| formula | system | functional | remark | NQCC C_Q for ¹⁷O [MHz] |
|---|---|---|---|---|
| a-InGaZnO4 at a low density of 5.53 g/cm³ | O atom (bonded to 1 In and 2 Ga; 3.82 Å from the defect) at interstitial H (charge -1; as H on metal; nearest metals In at 1.9 Å, In at 2.0 Å, In at 3.6 Å, In at 3.7 Å and In at 3.7 Å) | LAK on r2SCAN geometries | such values missed their lab check; a learned potential made the glass; usually not the lowest form at this charge | 4.97 |